DFT results

NaGe2Br5 (C2) was studied in DD-RSH-CAM with spin-orbit coupling, where its calculated excess of the least direct gap over the band gap by DD-RSH-CAM equals 0.13 eV.